We ran rev-vdW-DF2//r2SCAN+rVV10 on the reaction Sb (adatom) + As (top layer) → Sb (top layer) + As (adatom) (incorporation of an adatom) on clean InAs (110) facet (1.57 nm² cell) (remark: not checked against measurements) and found that its ΔE_inc (negative if favourable) is 0.34 eV.